When PtGe$_4$(010) surface (Ccce, orthorhombic) is calculated with DFT-r2SCAN, the surface energy per unit area is 0.49 J m-2.

We ran DFT-r2SCAN on HfSe (Fm-3m) and found that its ρ is 10.84 g cm⁻³, its cohesion energy is 5.24 eV atom⁻¹ and its electronic DOS g(E$_F$) is 0.662 per eV per atom.

When TlBi2O6 (P42/mnm) is calculated with DFT-r2SCAN, the E$_f$ is -0.92 eV atom⁻¹.

When MgHgS2 (I-42d) is calculated with DD-RSH-CAM with spin-orbit coupling, the calculated E$_g$ is 2.88 eV.